Calculated properties

1. Pt(CH2CHCH2)2 + HBr → PtH(CH2CHCH2)2Br (gas phase, oxidative addition): PBE0-D3(BJ)//ωB97X-D3(BJ) (remark: the same calculation in ωB97M-V missed its lab check on activation energies) enthalpy of activation at 298 K (singlet pathway, from separated reactants) 43.5 kJ mol⁻¹
2. alpha-AlF3 (01-12) slab with one surplus AlF3 formula unit on the surface, ligand transfer F* + HI → I* + HF, which hands I to the added Al atom (originally bonded to 5 F), lateral cell area of 1.92 nm²: transition-state theory on ωB97M-V//r²SCAN+rVV10 (remark: r2SCAN+rVV10 missed its lab check on barriers; the barrier may be largely the molecule's release from another site) lg(r/s⁻¹) per free surface site at 150 °C, starting from the gas at a pressure of 1 Torr -8.1, lg(r/s⁻¹) per free surface site at 250 °C, starting from the gas at a pressure of 1 Torr -6.1, lg(r/s⁻¹) per free surface site at 350 °C, starting from the gas at a pressure of 1 Torr -4.8, base-10 logarithm of the forward rate constant in s⁻¹ at 150 °C, with the adsorbed state as the initial state -6.7, base-10 logarithm of the forward rate constant in s⁻¹ at 250 °C, with the adsorbed state as the initial state -3.1, base-10 logarithm of the forward rate constant in s⁻¹ at 350 °C, with the adsorbed state as the initial state -0.6
3. surface reaction Hf(NH2)Br3_ads → Hf(NH)Br3_ads + H_ads on HfN(100), Hf/N termination: r²SCAN+rVV10//rev-vdW-DF2 (remark: this method puts whole depositions too far uphill) ΔE_rxn (species adsorbed separately) -0.50 eV
4. scandium atom replacing sulfur in a free-standing 2H-MoS2 monolayer: rev-vdW-DF2 (remark: a lower bound, as the guest's own compounds aren't counted; not checked against measurements) defect formation energy in the neutral charge state, Mo-rich limit, hcp Sc reference 0.44 eV, defect formation energy in the neutral charge state, S-rich limit, hcp Sc reference 1.78 eV
5. MgZn7Se8 in F-43m, P on Zn's site, an ordered alloy, on the 24g site with 4 Se neighbours at a mean 2.46 Å: r²SCAN with HSE06 band edges lowest thermodynamically stable charge state -1 e
6. β-Si3N4 in P63/m, C on Si's site next to Ge on Si's site, net spin 1 μB at charge -1 and 0 μB at charge -2: DFT (r2SCAN) (remark: this method missed its lab check) (−/2−) level relative to the valence band maximum 3.60 eV, (−/2−) level's depth below the conduction band minimum 1.39 eV
7. O interstitial at the SiO2/Si0.75Ge0.25(001) interface (Si0.75Ge0.25 strained to Si), d = 1.8 Å from interface 1 into Si0.75Ge0.25, q = 0: 2 Si neighbours, q = -2: 2 Si neighbours: HISS (remark: one site in one model; its rebonding leaves an atom further out short of a bond; the defect moves or rebonds away from this site; its depth differs with its charge; the same calculation in HSE06 missed its lab check) effective Hubbard correlation energy U of the defect at charge -1 -2.81 eV
8. 4-atom Sn cluster on the bare RuO2(110) surface, lowest-energy geometry found, no chemical reaction with the support: r²SCAN+rVV10 (remark: this method missed its lab check; the slab's magnetism may be an artefact) island binding energy per atom with respect to well-separated adatoms (> 0 if bound) -0.29 eV, reaction energy for cluster(N) → cluster(N−1) + isolated adatom, all adsorbed -0.41 eV, per-atom atomisation energy of the adsorbed cluster into gas-phase atoms, leaving the clean slab 3.95 eV
9. aqueous-phase oxidation by H2SO5 of the Si-H bond in silicon modeled as a SiH2(SiH3)-H cluster, extra explicit H2O: 3, etchant: 1 M and preassociated, oxidation: single-step: LC-ωPBE-D3(BJ)/SMD//B3LYP-D4 (remark: this method missed its lab check) Gibbs free energy of association of the separated reactants into the reactant complex at 25 °C 30.9 kJ mol⁻¹, transition-state Gibbs free energy relative to separated reactants, Si-O and H-O formation, Si-H and O-O cleavage and H transfer at 25 °C 161.7 kJ mol⁻¹, relative Gibbs energy of the post-reaction complex (25 °C, separated reactants as zero) -410.1 kJ mol⁻¹
10. rhombohedral barium titanate, O-site Br (Br_{O}), under the most favourable growth conditions for the dopant, Δμ_Br = -2.97 eV and Δμ_O = -4.86 eV relative to the elemental phases: r²SCAN with HSE06 band edges (remark: not checked against measurements) charge-state +1 formation energy (EF at the VB maximum) 0.17 eV, formation energy for EF in the middle of the band gap 2.15 eV
11. InAs (indium arsenide), As-site Bi (Bi_{As}), electrically neutral, 1x10^20 defects/cc: PBEsol (partly with r²SCAN force constants) + T-matrix and Boltzmann transport (remark: the same calculation in r2SCAN missed its lab check; the host's gap nearly or wholly closes in this functional) κL (300 K, defect mass perturbation only) 13.8 W/mK, phonon thermal conductivity at 300 K with defect-induced force-constant changes but no mass difference 16.6 W/mK
12. amorphous indium gallium oxide with an atomic In:Ga ratio of 1:2, Ga atom (bonded to 4 O at 1.77 to 1.87 Å), pristine, quenched model 7: LAK on r²SCAN geometries (remark: such values missed their lab check; a learned potential made the glass; the sign means little, as η is near 1) nuclear quadrupole coupling constant C_Q of ⁷¹Ga -19.5 MHz
13. monoclinic gallium oxide, Ga-site Be (Be_{Ga}), charge 0, spin 1/2, on the Ga site with 4 O at a mean 1.84 Å, about Cs symmetry, nucleus: Ga with 4 O at 1.83 to 1.88 Å, 4.38 Å from the atom with the most spin: hybrid DFT (HSE06) ⁶⁹Ga quadrupolar coupling constant CQ 18.0 MHz, electric field gradient asymmetry parameter 0.47, atomic spin population (Voronoi partitioning) 0.000 electrons
14. amorphous In-Ga-Zn oxide (In:Ga:Zn = 3:1:2), Ga atom (bonded to 4 O; 3.28 Å from the defect) at an O vacancy holding two H (charge 0; as two H on metals; the missing O was bonded to 1 In and 2 Zn; nearest metals Zn at 2.0 Å, In at 2.0 Å, Zn at 2.3 Å, In at 3.2 Å and Ga at 3.5 Å): DFT (r2SCAN) (remark: such values missed their lab check; a learned potential made the glass) nuclear quadrupole coupling constant C_Q of ⁷¹Ga 19.7 MHz, quadrupolar asymmetry parameter ηQ 0.20
15. HI on Al3Ta(110) with Al termination and an I precoverage of 6.5 per nm², simulation cell of 1.4 nm² in the surface plane: optB88-vdW//rev-vdW-DF2 (remark: the same calculation in rev-vdW-DF2 missed its lab check on clean surfaces; the layer has a lower arrangement that the search missed) Ead (negative = bound) -0.33 eV
16. zircon-type ZrSiO4, Zr vacancy (V_{Zr}), spin state with total moment 2 μB for defect charge +2 and 1 μB for defect charge +1: hybrid DFT (HSE06) (remark: the carrier changes its orbital on the way; a real capture probably passes through an excited state; such barriers missed their lab check, and real ones can be far lower) Eb (Marcus), hole capture, q = +1 0.03 eV
17. α-SnO in P4/nmm, Na on Sn's site next to a vacancy of O, charge +1: DFT (r2SCAN) (remark: such values missed their lab check) oxygen 1s initial-state core-level shift (CLS) in binding energy with respect to the pristine crystal, for the one atom with the lower value among 2 inequivalent types 2.2 Å from the center of the defect -0.11 eV, O 1s BE shift vs. defect-free bulk in the initial-state approximation (single atom 2.2 Å from the defect centre, higher-valued of 2 environments at this distance) -0.05 eV, initial-state O 1s BE shift vs. pristine bulk (one atom, 3.0 Å from defect center) -0.23 eV, oxygen 1s initial-state core-level shift (CLS) in binding energy with respect to the pristine crystal, for the one atom with the lower value among 2 inequivalent types 3.2 Å from the center of the defect 0.21 eV, O 1s BE shift vs. defect-free bulk in the initial-state approximation (single atom 3.2 Å from the defect centre, higher-valued of 2 environments at this distance) 0.27 eV, initial-state EB(defective) − EB(pristine) for O 1s, averaged over 2 atoms 4.1 Å from the defect center 0.28 eV
18. bare Ir(111), ordered monolayer of the thiol C11H24S (R-SH → RS* + ½ H2, R = undecyl), 5.24 molecules per nm², 1 per cell: optB88-vdW on rev-vdW-DF2 geometries (remark: not checked against measurements; a thicker slab probably binds a little more strongly) per-molecule reaction energy ΔEr (from the uncoated surface and gaseous reactant, ΔEr < 0 favorable) -2.70 eV
19. Re (rhenium) in P6_3/mmc, F at a vacancy trap site, vacancies in thermal equilibrium, HF and H2 partial pressures of 1 bar each, neglecting compound formation: PBEsol on rescaled r²SCAN geometries (remark: not checked against measurements) log10 of the fluorine solubility (atoms per host atom) at 100 °C -67.6, log10 of the fluorine solubility (atoms per host atom) at 400 °C -39.4, log10 of the fluorine solubility (atoms per host atom) at 800 °C -26.3
20. Pt(CH3C(O)CHC(CH2)O)(acac) adsorbed on Pt(111), acac: acetylacetonate: rev-vdW-DF2 q_Bader(ads) 0.27 e, Δφ on adsorption at 1.69 nm² per adsorbate -1.22 eV, highest harmonic wavenumber of the adsorbate 3059 1/cm
21. wet chemical oxidation of the Ga-P bond in GaP (cluster model Ga(OH)2(H2O)-PH2) by HO2⁻ in water, explicit solvation by 3 extra waters, 1 molar etchant, oxidation in more than one elementary step: PBE0-D3(BJ)/SMD//B3LYP-D4 (remark: this method missed its lab check; includes the metal's uptake of water; the metal may hold too few waters) Gibbs free energy of association of the separated reactants into the reactant complex at 25 °C -56.6 kJ mol⁻¹, TS1 free energy relative to the separate reactants at 25 °C (P-O forms, O-O breaks, 2 H transfers) 38.0 kJ mol⁻¹, Gibbs energy of the intermediate relative to the separated reactants (with the bond whole and no new group other than water on the metal after the oxidant has split, 25 °C) -376.4 kJ/mol, Gibbs free energy of TS2 (Ga–P bond cleavage with 2 H transfers) relative to the separated reactants at 25 °C -326.0 kJ mol⁻¹
22. amorphous SiO2 with 4.1 OH per nm², O atom (in a molecule with no bond to the surface; bonded to H and Si; accepting an H bond from O, donating an H bond to O) of intact adsorbed SiMe3(OH), coverage 0.69 per nm²: r²SCAN ΔSCF on r²SCAN+rVV10 geometries (remark: its lab check passed, but had no case like this; one small patch, and a learned potential made the glass; the surface is metastable, as it has a lower form) O 1s BE (vs. E_vac of the adsorbate-free surface, one-point calibration to experiment) 537.80 eV, O 1s binding energy shift relative to the substrate peak -0.40 eV, O 1s XPS shift due to initial-state effects, measured from the substrate's own peak -0.61 eV, core-hole screening contribution to the O 1s BE shift relative to the substrate signal 0.21 eV
23. reaction dmap* → CH3CHCH2N(CH3)CH3* + O* on Al-terminated Ni2Al3(10-11), dmap: 1-dimethylamino-2-propoxide: RPBE//rev-vdW-DF2 (remark: not checked against measurements) ΔE_rxn (species adsorbed separately) -1.50 eV
24. the aqueous cleavage of the In-As bond of In(OH)2(H2O)-AsH2 (a cluster model of InAs) by acid hydrolysis with H3O⁺, no further explicit waters, etchant at 1 mol/L, hydrolysis: ωB97M-V/SMD//B3LYP-D4 (remark: this method missed its lab check; includes the metal's uptake of water; the metal may hold too few waters; with so few waters the separated reactants lie too high, so the etchant seems too reactive) Gibbs free energy of association of the separated reactants into the reactant complex at 25 °C -99.3 kJ mol⁻¹, Gibbs free energy of TS1 relative to the separated reactants (2 H transfers) at 25 °C 25.3 kJ mol⁻¹, G(intermediate) − G(separated reactants) at 25 °C (bond intact, no new metal-bound group other than water) -47.8 kJ mol⁻¹, ΔG(isolated reactants → transition state 2) for cleavage of the In–As bond at 25 °C -9.5 kJ mol⁻¹, relative Gibbs energy of the post-reaction complex (25 °C, separated reactants as zero) -12.4 kJ mol⁻¹